Task: estimate the r²SCAN result for Cu2 Ir1 Pt1 in P4mm.
Answer: room-temperature resistivity 17.4 μΩ-cm

Q: What does r2SCAN+SOC give for Hf1 Nb1 Ru1 Zn1 in I4/mmm?
A: The density of states within about 0.2 eV of the Fermi energy is 0.693 states/eV per atom.

Q: What does HSE give for Ga2 In1 Zr1 in I-4m2 (using the ZrInAl2 cell parameters)?
A: The density of states within about 0.2 eV of the Fermi energy is 0.266 states/eV per atom and the Fermi-surface average of v_F is 8.179 10⁵ m/s.

Q: What does PET-OMat-S (machine-learned potential) give for Ni1 O3 Zr1 in R-3?
A: The bulk elastic modulus is 155 GPa.

Q: What does GGA-PBEsol give for Ti2CoAl3 in R-3m (at 8 GPa)?
A: The mean atomic volume is 13.7 A^3/atom.

Task: estimate the GGA-PBEsol result for Ce1 Ga6 Pd1 in P4/mmm.
Answer: theoretical bandgap energy 0.00 eV

Task: estimate the GGA-PBEsol result for As1 K1 P2 Zn4 in P4/mmm (using the RbZn4P2As cell parameters).
Answer: theoretical lowest direct bandgap 0.281 eV

Q: What does HSE give for Ge1 Mg2 Rh2 in C2/m?
A: The density of states within about 0.4 eV of the Fermi energy is 0.332 states/eV per atom.

Q: What does GGA-PBEsol give for S4 Se6 Ti2 Zr3 in P3m1 (remark: doubtful: it includes the strain energy of another functional's geometry)?
A: The ΔH_f is -1.33 eV/atom.

Task: estimate the DFT-LDA result for Ge2 Se6 Sn1 in C2/m.
Answer: mean atomic volume 22.4 A^3/atom

Task: estimate the HSE result for Ba4 Ca1 Te5 in I4/mmm ((110) in-plane biaxial strain of +2.4%, no out-of-plane cell relaxation) (remark: without LO-TO splitting).
Answer: highest phonon wavenumber at q = 0 (without LO–TO splitting) 151 1/cm

Q: What does r²SCAN give for Al6 As3 Ga1 P4 in R3m?
A: The ΔH_f is -0.66 eV/atom.